{"compound": "the gas-phase dissociative ionization e⁻ + CF3CHO → CF3CO⁺ + H + 2 e⁻", "system": "parent molecule: trifluoroacetaldehyde", "method": "ωB97M-V//ωB97X-D3(BJ)", "thermochemical onset at 0 K [eV]": 12.44}
{"compound": "polar Pca2₁ phase of HfO2 with 6.25 cat.% In and compensating vacancies on 1.56% of O sites", "system": "(111) film, +2% biaxial strain, Hf30In2O63 SQS cell, single domain, axis 1 = long axis, axis 3 ∥ P (fluorite reference)", "method": "DFT-r2SCAN", "remark": "not checked against measurements", "elastic stiffness C11 [GPa]": 266, "elastic stiffness C22 [GPa]": 375, "elastic stiffness C33 [GPa]": 380, "elastic stiffness C23 [GPa]": 113, "elastic stiffness C13 [GPa]": 68, "elastic stiffness C12 [GPa]": 95}
{"compound": "amorphous In-Zn oxide (In:Zn = 1:3)", "system": "O atom (bonded to 1 In and 3 Zn; to 4 Zn without the defect; 2.44 Å from the defect) at interstitial H (charge -1; as H on metal; nearest metals Zn at 1.6 Å, Zn at 1.8 Å, Zn at 1.8 Å, Zn at 2.5 Å and Zn at 3.3 Å)", "method": "LAK on r2SCAN geometries", "remark": "such values missed their lab check; a learned potential made the glass; usually not the lowest form at this charge", "¹⁷O QCC (C_Q) [MHz]": 4.38}
{"compound": "gas-phase reaction AlH2(iPr-amd) → AlH2(CH3) + CH3CH(CH3)NC(CH3)NCHCH3", "system": "iPr-amd: N,N'-diisopropylacetamidinate", "method": "r2SCAN+rVV10//PBE0-D3(BJ)", "remark": "the same calculation in ωB97M-V missed its lab check", "molar reaction enthalpy at 298 K [kJ/mol]": 280.7}
{"compound": "Si–Si bond scission by HF2⁻ in water for the silicon model cluster SiH(SiH3)(OH)–SiH3", "system": "3 extra explicit H2O, [etchant] = 1 M, associative pathway", "method": "ωB97M-V/SMD//B3LYP-D4", "remark": "this method missed its lab check", "contribution of the gas-phase electronic energy to Δ‡G at T = 25 °C [kJ/mol]": -92.2, "continuum solvation contribution to the Gibbs energy of activation at 25 °C [kJ/mol]": 87.2, "ΔZPE term of the free-energy barrier ΔG‡ at 25 °C [kJ/mol]": 9.6, "thermal contribution to the activation enthalpy (excluding zero-point energy) at 25 °C [kJ/mol]": -2.3, "ΔG‡ − ΔH‡ at 25 °C (entropic term, −TΔS‡) [kJ/mol]": 58.7}
{"compound": "the gas-phase dissociation GeCl2(OMe) → GeCl2 + OCH3", "method": "r2SCAN-D4//ωB97X-D3(BJ)", "remark": "not checked against measurements", "bond dissociation energy at 0 K [eV]": 1.70}
{"compound": "bare W(110)", "system": "C atom (in CH3; bonded to 3 H, and to 3 W of the surface) of the adsorbed product of the step AlMe3 → AlMe2* + Me*, coverage 0.88 per nm²", "method": "RPBE ΔSCF on r2SCAN+rVV10 geometries", "remark": "not checked against measurements; the product may have lower forms", "C 1s XPS chemical shift vs. gas-phase Al(CH3)3 (its C bonded to 3 H and Al), corrected by adding the work function of the surface without the adsorbate [eV]": -0.18}
{"compound": "SiCl3(OH) → SiCl3 + OH (gas phase)", "method": "r2SCAN-D4//ωB97X-D3(BJ)", "remark": "not checked against measurements", "bond dissociation energy at 0 K [eV]": 5.27}
{"compound": "the gas-phase dissociation CFClBr → CFBr + Cl", "method": "CCSD(T)//ωB97X-D3(BJ)", "remark": "not checked against measurements", "bond dissociation energy at 0 K [eV]": 2.49}
{"compound": "bare Ru(0001) versus methylated amorphous SiO2 (a model of SiOCH), with 2.8 Si-CH3 and 1.4 OH per nm²", "system": "initial uptake of tricarbonyl(trimethylenemethane)ruthenium after the inhibitor bis(dimethylamino)dimethylsilane (100 Pa; a full layer wherever it stays), precursor at 10 Pa", "method": "transition-state theory on rev-vdW-DF2//r2SCAN+rVV10 (no better than guessing on published processes)", "remark": "this method missed its lab check on sticking probabilities; first steps on ideal surfaces, not a film's selectivity; one patch of a glass that a learned potential made; the limits are for a further step that takes 1 s or no time; the slab may have a lower form; this approach missed its lab check on selectivity; uptake on Ru(0001) may be too high; uptake on SiOCH may be too high", "lower estimate of log10 of the relative uptake rate, Ru(0001) vs. SiOCH, at T = 150 °C": 8.7, "upper limit of the log10 uptake-rate ratio Ru(0001)/SiOCH at 150 °C": 9.8}
{"compound": "isolated neutral Zn–Ge atom pair", "system": "lowest of the calculated electronic states", "method": "scalar-relativistic r2SCAN", "HOMO energy at 0.6 Å [eV]": -7.20, "HOMO energy at 0.7 Å [eV]": -7.14, "HOMO energy at 0.8 Å [eV]": -7.57, "HOMO energy at 0.9 Å [eV]": -5.89, "HOMO energy at 1 Å [eV]": -5.45, "HOMO energy at 1.1 Å [eV]": -5.52}
{"compound": "bare W(110) versus amorphous Si3N4 with 4.3 NH2 and 4.3 NH per nm²", "system": "initial uptake of tris(dimethylamino)silane after the inhibitor (dimethylamino)trimethylsilane (100 Pa; a layer with a one-molecule gap in each cell wherever it stays), precursor at 10 Pa", "method": "transition-state theory on rev-vdW-DF2//r2SCAN+rVV10 (no better than guessing on published processes)", "remark": "this method missed its lab check on sticking probabilities; first steps on ideal surfaces, not a film's selectivity; one patch of a glass that a learned potential made; the reference surface relaxed to a lower form; the slab has a lower form; this approach missed its lab check on selectivity; uptake on W(110) is rough", "log10 of the uptake rate ratio of W(110) to Si3N4 at 150 °C": 12.9, "log10 of the uptake rate ratio of W(110) to Si3N4 at 250 °C": 11.7, "log10 of the uptake rate ratio of W(110) to Si3N4 at 350 °C": 10.9}
{"compound": "bare NiSi(010), in the setting Pnma, whose b is the shortest axis", "system": "surface Si atom (bonded to 4 Ni and Si, and to Br of the adsorbate; 0.1 Å above the adsorbate-free surface's top heavy atom; one of 2 alike) beside reacted Br2 (split into 2 × Br (on Si)), coverage 0.89 per nm²", "method": "r2SCAN ΔSCF on r2SCAN+rVV10 geometries", "remark": "its lab check passed, but had no case like this; the thin slab distorts; the surface is metastable, as it has a lower form; other products may be lower", "Fermi-referenced Si 2p3/2 XPS binding energy calibrated to a single measured peak [eV]": 99.76, "Si 2p3/2 binding energy shift relative to the substrate peak [eV]": 0.20, "initial-state part of BE(Si 2p3/2) − BE(substrate Si 2p3/2) [eV]": 0.14, "final-state relaxation term in BE(Si 2p3/2) − BE(substrate Si 2p3/2) [eV]": 0.06}
{"compound": "α-cristobalite SiO2(101) surface with 4.9 single silanols/nm²", "system": "etch step (*NH)(*O)2SiF + HF(g) + HF(g) → (*NH)(*O)SiF2 + *OH + HF(g) (HF breaking the Si-O back bond, with a second HF as the proton's relay; NH in place of one of the site's O neighbours), periodic slab with a lateral area of 1.63 nm²", "method": "rev-vdW-DF2//r2SCAN+rVV10", "remark": "r2SCAN+rVV10 missed its lab check on barriers; a higher saddle may lie on the way", "energy barrier from the adsorbed reactants to the transition state [eV]": 1.37, "transition-state energy relative to the separated reactants [eV]": 0.21, "energy barrier for the back reaction from the adsorbed product complex [eV]": 0.45}
{"compound": "AlClI2(ads) → AlClI(ads) + I(ads) on CoAl(110) with mixed Al/Co termination", "method": "harmonic transition-state theory on optB88-vdW//rev-vdW-DF2", "remark": "the same calculation in rev-vdW-DF2 missed its lab check on barriers; an adsorbate has partly split", "log10(kf/s⁻¹) at 200 °C": 11.4, "log10(kf/s⁻¹) at 300 °C": 11.6, "log10(kf/s⁻¹) at 400 °C": 11.7}
{"compound": "Si-doped InAs (F-43m, 6.25% of As sites substituted, 1.1×10²¹ cm⁻³)", "system": "regular array of uncharged dopant atoms, r2SCAN+rVV10-optimized cell of the undoped host, spin-orbit effects omitted", "method": "TASK on r2SCAN geometries", "remark": "not checked against measurements", "VBM energy of the doped crystal relative to the pristine VBM, after alignment at the host cores [eV]": 0.173, "band-unfolding weight of the VBM state [%]": 95, "Si-projected weight of the valence-band edge [%]": 6.4, "CBM energy of the doped crystal relative to the pristine CBM, after alignment at the host cores [eV]": 0.208, "Bloch spectral weight of the CB edge [%]": 97, "Si character of the CBM [%]": 2.6}
{"compound": "bare α-Al2O3(0001)", "system": "surface O atom (bonded to 3 Al, and to Ga of the adsorbate; level with the adsorbate-free surface's top heavy atom) beside intact adsorbed GaMe3, coverage 0.73 per nm²", "method": "r2SCAN ΔSCF on r2SCAN+rVV10 geometries", "remark": "its lab check passed, but had no case like this; at best metastable, as a reacted form is lower", "binding energy Eb of the oxygen 1s level with respect to the vacuum level of the surface without adsorbates (calibrated to one measured line) [eV]": 536.04, "O 1s binding energy shift relative to the substrate peak [eV]": 0.70, "initial-state part of BE(O 1s) − BE(substrate O 1s) [eV]": 0.71, "final-state relaxation term in BE(O 1s) − BE(substrate O 1s) [eV]": -0.01}
{"compound": "hydroxylated ZrO2(-111) in the monoclinic phase, with 4.5 bridging OH/nm²", "system": "bis(dimethylamino)dimethylsilane adsorbed, in-plane cell area 1.33 nm², pressure of the gas 10 Pa", "method": "transition-state theory on optB88-vdW//r2SCAN+rVV10", "remark": "not checked against measurements; includes a rearrangement of the surface", "log10 of the equilibrium fractional coverage by the intact molecule at 250 °C, ignoring reactions": -3.0}
{"compound": "Hf0.5Zr0.5O2 doped with 6.25% W (cation-site basis) in the polar orthorhombic Pca2_1 phase, with 3.12% cation vacancies (cation-site basis) as charge compensation", "system": "0 GPa, Zr15Hf14W2O64 quasirandom supercell, single configuration", "method": "DFT-PBEsol", "remark": "not checked against measurements", "unit-cell parameter a [angstrom]": 5.245, "unit-cell dimension along the b axis [angstrom]": 5.014, "c-axis length [angstrom]": 5.045}
{"compound": "amorphous In-Ga-Zn-O (In:Ga:Zn = 1:1:2)", "system": "In atom (bonded to 6 O; 3.69 Å from the defect) at interstitial H (charge +1; as a hydroxyl; nearest metals Ga at 2.4 Å, Zn at 2.6 Å, Zn at 2.8 Å, Ga at 2.8 Å and In at 3.0 Å)", "method": "LAK on r2SCAN geometries", "remark": "such values missed their lab check, which had only other elements; a learned potential made the glass", "¹¹⁵In C_Q [MHz]": 106}
{"compound": "Ta(NMe2)5 adsorbed on 4H-SiC(0001), with one H on each top Si atom", "system": "undissociated, 1.02 molecules/nm²", "method": "r2SCAN+rVV10", "remark": "not checked against measurements", "adsorption energy (negative if bound) [eV]": -0.66}
{"compound": "one N atom replacing one O atom in amorphous In-Ga-Zn oxide (In:Ga:Zn atomic ratio 10:1:1)", "system": "original O-site coordination: 1 Zn + 3 In at 2.03, 2.13, 2.16 and 2.37 Å, respectively", "method": "HSE06 (relaxed in HSE06)", "remark": "a learned potential made the glass; not checked against measurements, and a related check on crystals missed; one site in one model", "(0/1-) acceptor level below the conduction band [eV]": 0.71, "(0/1-) acceptor level above the valence band [eV]": 1.41}
{"compound": "HfO2/SiO2 gate stack on Si(001)", "system": "Si atom (bonded to 1 H at 1.55 Å, 2 O at 1.71 to 1.73 Å and 2 Si at 2.36 to 2.43 Å; bonded to the added H; 0.3 Å into the Si from the Si/SiO2 interface at the channel's upper face) at interstitial H (charge -1; 0.4 Å into the Si from the Si/SiO2 interface at the channel's upper face) in a stack", "method": "r2SCAN ΔSCF on HSE06 geometries", "remark": "atoms' shifts narrowly missed their lab check; one small model of the interface; the frozen core made Si's shifts 12% too large in test molecules", "Si 2p core-level shift relative to the mean binding energy inside defect-free Si [eV]": 0.91}
{"compound": "gaseous RhS2⁺", "system": "triplet, rearranged, cation of: rhodium disulfide", "method": "ωB97X-D3(BJ)", "remark": "a ground state's spin is unsure", "Hirshfeld partial charge on rhodium [e]": 0.62, "Hirshfeld atomic charge of each S [e]": 0.19, "Hirshfeld spin population on the Rh atom": 1.09, "Hirshfeld spin density on each sulfur atom": 0.46}
{"compound": "the second transition state in the aqueous oxidation of the Si-H bond of Si(SiH3)2(OH)-H (a cluster model of silicon) by H2O2", "system": "3 further explicit waters, etchant at 1 mol/L, multistep oxidation; at this point: H-O forms, Si-H breaks, O-O breaks and 2 H transfers", "method": "ωB97M-V/SMD//B3LYP-D4", "remark": "probably too high, as this functional overestimates saddles with a long O-O bond", "Wiberg bond index (WBI) for the Si-H bond to the departing group": 0.54, "intrinsic atomic orbital (IAO) charge on the Si center [e]": 0.81, "IAO charge on the leaving H [e]": -0.13}
{"compound": "shorted FeCAP made of (001)-oriented Pca21 HfO2 and Pd(111) electrodes", "system": "8 cation planes thick, fcc Pd strained to fit the film, abrupt single-domain model, polarization counted from cubic fluorite, planes counted from the interface that the polarization points away from", "method": "r2SCAN+rVV10", "remark": "not checked against measurements; the electrode is strained by up to 5.3%; an electrode reconstructed", "N(EF) in cation plane 1 [per eV per cation]": 0.058, "N(EF) in cation plane 2 [per eV per cation]": 0.0032, "N(EF) in cation plane 3 [per eV per cation]": 0.00023, "N(EF) in cation plane 4 [per eV per cation]": 2e-05, "N(EF) in cation plane 5 [per eV per cation]": 3.8e-05, "N(EF) in cation plane 6 [per eV per cation]": 0.00049}
{"compound": "a stack of amorphous HfO2 on monolayer MoS2", "system": "interface 2", "method": "HSE06+D3(BJ)", "remark": "one small model of the interface; this method missed its lab check", "valence band offset (VBM of monolayer MoS2 less that of amorphous HfO2) [eV]": 0.91, "conduction band offset (CBM of amorphous HfO2 less that of monolayer MoS2) [eV]": 2.52}
{"compound": "gas-phase dissociative electron attachment e⁻ + HfI(NMe2) → Hf(NMe2) + I⁻", "method": "CCSD(T)//ωB97X-D3(BJ)", "remark": "not checked against measurements", "thermochemical onset at 0 K [eV]": 0.75}
{"compound": "F on O's site in amorphous In-Ga-Zn oxide (In:Ga:Zn = 1:4:1)", "method": "HSE06 (relaxed in HSE06)", "remark": "a learned potential made the glass; not checked against measurements", "RMS deviation of the O vacancy filling reaction energy from its site average (source ½F2, q = 0 unfilled and +1 filled, electron chemical potential at the CBM) [eV]": 0.48, "RMS deviation of the O vacancy filling reaction energy from its site average (source ½F2, q = +2 unfilled and +1 filled, electron chemical potential at the CBM) [eV]": 0.54}
{"compound": "CuAl2", "space_group": "#140", "system": "suspended (110)-oriented film, 0.57 nm in thickness,, ordered oxygen adsorption at 4.9 atoms/nm² on the upper face of a slab of 5 atomic planes, each side ending in Al initially 1.35 Å from the Al plane beneath", "method": "DFT-r2SCAN", "geometry-optimised interlayer separation (layers 1 and 2 from the top) [angstrom]": 1.597, "geometry-optimised interlayer separation (layers 2 and 3 from the top) [angstrom]": 0.499, "geometry-optimised interlayer separation (layers 3 and 4 from the top) [angstrom]": 0.986}
{"compound": "initially bare Ag(111), after adsorbing 4.6 Cl per nm²", "system": "reaction Cl(g) → Cl(surface), 0.86 nm² cell", "method": "RPBE//r2SCAN+rVV10", "remark": "r2SCAN+rVV10 missed its lab check", "average reaction energy from zero to this coverage [eV]": -2.54}
{"compound": "CH2CHCH(ads) → CHCHCH(ads) + H(ads) on TiN(100) with mixed N/Ti termination", "method": "optB88-vdW//rev-vdW-DF2", "remark": "the same calculation in rev-vdW-DF2 missed its lab check", "transition-state energy relative to the adsorbed reactant [eV]": 1.53}